{"compound": "Fe2O(AsO4)", "space_group": "C2/c", "method": "hybrid DFT (HSE06)", "computed E_gap [eV]": 1.25}
{"compound": "MgMn2N2", "space_group": "C2/m", "method": "hybrid DFT (HSE06)", "computed E_gap [eV]": 0.00}
{"compound": "Bi9I2", "space_group": "P21/m", "method": "hybrid DFT (HSE06)", "computed E_gap [eV]": 0.00}
{"compound": "BaV2O6", "space_group": "C2/m", "method": "hybrid DFT (HSE06)", "computed E_gap [eV]": 3.84}
{"compound": "LiCoO2", "space_group": "P-1", "method": "hybrid DFT (HSE06)", "computed E_gap [eV]": 1.75}
{"compound": "K2Ra2V3F12", "space_group": "P3m1", "method": "r²SCAN+rVV10", "computed E_gap [eV]": 2.18}
{"compound": "Zn2AlAsTe2", "space_group": "P3m1", "method": "hybrid DFT (HSE06)", "computed E_gap [eV]": 1.74}
{"compound": "HgPtF6", "space_group": "R-3", "method": "an optimally tuned hybrid with spin-orbit coupling", "computed E_gap [eV]": 5.48}
{"compound": "La4Cu2O4S3", "space_group": "I4/mmm", "method": "hybrid DFT (HSE06)", "computed E_gap [eV]": 3.06}
{"compound": "CuNiO2", "space_group": "C2", "method": "r²SCAN+U", "computed E_gap [eV]": 0.86, "experiment": "CuNiO2 (phase not stated): band gap 2.4 eV (sol-gel film on p-Si)"}
{"compound": "Cs2LiYF6", "space_group": "Fm-3m", "method": "hybrid DFT (HSE06)", "computed E_gap [eV]": 9.78}
{"compound": "Na3Co4S8", "space_group": "P-3m1", "method": "DFT (PBE)", "computed E_gap [eV]": 0.00}
{"compound": "RbKHgS2", "space_group": "P4/nmm", "method": "hybrid DFT (HSE06)", "computed E_gap [eV]": 3.04}
{"compound": "Na2PtH6", "space_group": "Fm-3m", "method": "hybrid DFT (HSE06)", "computed E_gap [eV]": 4.66}
{"compound": "LaNi2Zn3", "space_group": "P6/mmm", "method": "DFT (PBE)", "computed E_gap [eV]": 0.00}
{"compound": "RbPd4As2", "space_group": "R-3m", "method": "DFT (r2SCAN)", "computed E_gap [eV]": 0.00}
{"compound": "C2SbH7", "space_group": "Pmn21", "method": "r²SCAN+D4", "computed E_gap [eV]": 3.71}
{"compound": "RbPd2AuS4", "space_group": "Cmmm", "method": "r²SCAN+rVV10", "computed E_gap [eV]": 0.62}
{"compound": "KCaPS4", "space_group": "P21/m", "method": "DFT (PBE)", "computed E_gap [eV]": 2.59}
{"compound": "Y3Pt4Si4", "space_group": "P-4m2", "method": "DFT (r2SCAN)", "computed E_gap [eV]": 0.00}
{"compound": "MnFe2O2F4", "space_group": "P42/mnm", "method": "r²SCAN+U+rVV10", "computed E_gap [eV]": 1.43}
{"compound": "CsBrCl", "space_group": "I4/mmm", "method": "DFT (r2SCAN)", "computed E_gap [eV]": 2.74}
{"compound": "KIn3Br4", "space_group": "R3m", "method": "hybrid DFT (HSE06)", "computed E_gap [eV]": 2.02}
{"compound": "K2Ni3S4", "space_group": "Fmmm", "method": "hybrid DFT (HSE06)", "computed E_gap [eV]": 2.12}